First-principles data

| Crystal | Space group | System | Theory | Remark | Result |
|---|---|---|---|---|---|
| AlN(10-10) fully covered with Al–NH2 and N–H groups (one adsorbate per top-layer Al or N) | - | band of the Al-N stretch of NH2 bonded to Al and Hf (one mode per cell) at the reacting site after the step N-H* + Hf(NEtMe)4 → N-Hf(NEtMe)3* + HNEtMe, in-plane cell area of 0.9 nm² | r2SCAN+rVV10 | noisy force constants; the product may have lower forms | ω_harm 675 cm⁻¹ |
| SiH2N(CH3)2* → N(CH3)2* + SiH2* on Si-terminated NiSi2(111) | - | - | harmonic transition-state theory on RPBE//rev-vdW-DF2 | - | base-10 logarithm of the forward reaction rate constant in s⁻¹ at 200 °C 10.7; base-10 logarithm of the forward reaction rate constant in s⁻¹ at 300 °C 11.2; base-10 logarithm of the forward reaction rate constant in s⁻¹ at 400 °C 11.6; log10 of the reverse rate coefficient in s⁻¹ per surface site at 300 °C, for unit coverages of the reacting species 8.4 |
| twin boundary on the (012) plane of MnP-type NiSi | - | - | DFT (r2SCAN) | not checked against measurements | GBE 0.956 J/m²; area-normalized excess volume 0.16 Å |
| Al3Lu | Pm-3m | V(Lu) | DFT (r2SCAN) | not checked against measurements; a lower path may exist | migration volume ΔVm 15.1 Å3; Vineyard prefactor 420 THz; modulus of the transition state's imaginary vibrational frequency 2.2 THz |
| Ir3Ta | Pm-3m | 1/2[1-10](111) slip, slip between atomic layers separated by 2.25 Å | DFT (r2SCAN) | - | slip vector magnitude 2.757 Å |
| gaseous SiMe3(NiPr2) | - | name: (diisopropylamino)trimethylsilane | ωB97M-V//ωB97X-D3(BJ) | - | cation relaxation energy (E_relaxed − E_neutral geometry) -0.42 eV |
| IGZO (InGaZnO4) | P2/m | V(In), Ga and Zn ordered in rows, charge -2, spin 1/2, on the In site with 6 O at a mean 2.19 Å, about Cs symmetry, nucleus: In with 6 O at 2.11 to 2.29 Å, 3.97 Å from the atom with the most spin, mean of 2 alike | hybrid DFT (HSE06) | the isotropic part lacks core polarization | smallest-magnitude principal value of the ¹¹⁵In hyperfine tensor -2.48 MHz; intermediate-magnitude principal value of the ¹¹⁵In hyperfine tensor -3.18 MHz; ¹¹⁵In HFC tensor principal value of greatest magnitude -3.26 MHz |
| V_O near the a-ZrO2/a-Al2O3 interface | - | 5.6 Å into a-ZrO2 from interface 2, 3 Zr neighbors, EF = E_VBM(a-ZrO2), O2 molecule reference | HISS | one site in one model; not checked against measurements | E^f (q = 0) 6.45 eV |
| (100) face of β-ZrF4 | - | ligand transfer F* + HI → I* + HF, which hands I to a top Zr atom (originally bonded to 6 F), surface area of 1.54 nm² per cell | HSE06-D3(BJ)//r2SCAN+rVV10 | r2SCAN+rVV10 missed its lab check on barriers; a lower path may exist | activation energy from the adsorbed state 0.72 eV; transition state energy with respect to the separated reactants 0.14 eV; Ea,rev (from the adsorbed products) 0.30 eV; Ea,overall (largest rise from any state to a later one, incl. desorption) 0.81 eV |
| 4H-silicon carbide | - | Ni(Si), 4H polytype, charge +1, spin 1/2, on the hexagonal site of Si, about Cs symmetry, nucleus: C with 3 Si at 1.89 to 1.91 Å and 1 Ni at 1.92 Å, 1.92 Å from the atom with the most spin, mean of 2 alike | hybrid DFT (HSE06) | - | smallest-magnitude principal value of the ¹³C hyperfine tensor 2.80 MHz; principal ¹³C hyperfine coupling constant of intermediate magnitude -9.35 MHz; largest-magnitude principal value of the ¹³C hyperfine tensor 17.0 MHz; core contribution to A_iso(¹³C) 2.66 MHz |
| gas-phase dissociative ionization e⁻ + Zn(OH)(hfac) → Zn(OH) + hfac⁺ (rearranged) + 2 e⁻ | - | hfac: hexafluoroacetylacetonato | ωB97M-V//ωB97X-D3(BJ) | not checked against measurements | Eth (thermochemical, 0 K) 14.25 eV |
| a-In–Ga–Zn–O with cation ratio In:Ga:Zn = 1:3:6 | - | O atom (bonded to 1 Ga and 2 Zn; to 1 Ga and 3 Zn without the defect; 2.62 Å from the defect) at an O vacancy (charge 0; the missing O was bonded to 1 Ga and 3 Zn; nearest metals Zn at 2.1 Å, Zn at 2.1 Å, Zn at 2.5 Å, Ga at 2.6 Å and Ga at 3.1 Å) | HSE06 on r2SCAN geometries | such values missed their lab check; a learned potential made the glass | C_Q (e²qQ/h) of ¹⁷O 3.00 MHz |
| hafnon (hafnium silicate) | - | Mo(Hf) | DFT (r2SCAN) | - | nearest-neighbour Mo–O distance, charge state +1 2.07 Å; magnitude of the Mo displacement from its lattice site for defect charge +1 0.00 Å; nearest-neighbour Mo–O distance, charge state 0 2.05 Å; magnitude of the Mo displacement from its lattice site for defect charge 0 0.18 Å; nearest-neighbour Mo–O distance, charge state -1 2.11 Å; magnitude of the Mo displacement from its lattice site for defect charge -1 0.32 Å |
| Ag impurity at the bcc-Mo Σ11(332)[1-10] STGB | - | solute on the Mo site 3.8 Å away from the interface plane, boundary area of 0.93 nm² per solute atom | DFT (r2SCAN) | this method missed its lab check | energy of the segregated solute minus that of the solute on a substitutional site in bulk Mo -0.30 eV |
| LaSi2 | I41/amd | interstitial La | DFT (PBEsol) | the same calculation in r2SCAN missed its lab check on diffusion in compounds; its lowest form is La on Si's site plus Si interstitial; a lower path may exist | saddle-point energy relative to the unreconstructed defect, along c 0.57 eV |
| AlMe3 adsorbed on chlorinated rutile TiO2(110), with 2.6 terminal Cl and 2.6 bridging Cl per nm² | - | molecularly adsorbed at 0.87 per nm² | HSE06-D3//r2SCAN+rVV10 | not checked against measurements; depends on the slab's thickness; counts from the monomer, though the vapour can be largely dimers; at best metastable, as a reacted form is lower in r2SCAN+rVV10 | electronic adsorption energy ΔE_ads, exothermic negative -1.35 eV |